We ran vdW-DF2 on Mo(NMe2)4 adsorbed on Mo(110), with half a layer of O in threefold hollows (2×1) (coverage 0.89 per nm², intact) (remark: not checked against measurements) and found that its binding energy to the surface (negative if bound) is -1.73 eV. When a C atom (in a molecule with no bond to the surface; bonded to 3 H and N; one of 4 alike) of intact adsorbed Zr(NEtMe)4 on amorphous SiO2 with 4.1 Si-CH3 groups/nm² (coverage 0.69 per nm²) is calculated with r²SCAN+rVV10 (remark: one small patch, and a learned potential made the glass), the smallest bonded C–H distance is 1.09 Å, the C-H bond length (max) is 1.10 Å, the d_C-N is 1.45 Å and the perpendicular height above the outermost heavy atom of the adsorbate-free substrate is 3.6 Å. We ran DLPNO-CCSD(T)/CBS//B3LYP-D4 plus ωB97M-V/SMD solvation on aqueous-phase scission of the silicon–oxygen bond in SiF3-OSiH3 (a molecular model for SiO2) by the F⁻ ion (3 further explicit waters, etchant at 1 mol/L, associative path) (remark: this method missed its lab check; the change with temperature is unreliable; rough, as its top isn't a saddle) and found that its base-10 logarithm of the per-bond Eyring rate in s⁻¹ at 80 °C and an etchant concentration of 1 mol L⁻¹ is 3.5. We ran ωB97M-V/SMD//B3LYP-D4 with 12 explicit outer waters plus a DLPNO-CCSD(T) correction found without them on the binding of NCS⁻ to [Cu(H2O)4]⁺ in water to form [Cu(NCS)(H2O)3] and H2O (ligand, in any protonation state: thiocyanate) (remark: the same calculation in ωB97M-V/SMD missed its lab check; the method's mean absolute error on like measurements is 2.3 log units) and found that its binding constant expressed as log10 K at 25 °C is 6.2. When CH2C* → CHC* + H* on the N-terminated ε-TaN(10-11) surface is calculated with rev-vdW-DF2 (remark: this method missed its lab check), the forward activation barrier from the adsorbed reactant is 0.62 eV. We ran optB88-vdW on rev-vdW-DF2 geometries on an ordered monolayer of the amine C4H11N (R-NH2 → RNH2*, R = butyl) on anatase-type TiO2 with a clean exposed (101) plane (remark: this kind of calculation missed its lab check) and found that its coverage Γ of lowest E per molecule (tested at 2.58, 3.45 and 5.17) is 2.58 molecules/nm². When the reaction N-H* + SiMe3(NMe2) → N-SiMe3* + HNMe2 (SiMe3(NMe2) = (dimethylamino)trimethylsilane) on AlN(0001) with 0.75 ML NH2 + 0.25 ML NH3 on the surface Al atoms (1.00 nm² cell) is calculated with r²SCAN+rVV10 (remark: not checked against measurements; the polar slab has an unscreened field), the reaction energy to the adsorbed products, relative to the separated reactants is 0.20 eV, the overall reaction energy, separated reactants to separated products is 0.66 eV and the product desorption energy is 0.46 eV. We ran HSE06 on interstitial Zn in diamond cubic Si in Fd-3m (charge +1, 1 unpaired electron) and found that its d(Zn–Si) for the 4 closest Si atoms is 2.46 Å, its Zn–Si bond-stretching force constant (4 nearest Si neighbours) is 4.2 eV/Å², its distance from Zn to each of its 5th through 10th closest Si neighbors is 2.75 Å and its Zn–Si stretching force constant for the 5th to 10th nearest Si atoms is 1.6 eV/Å².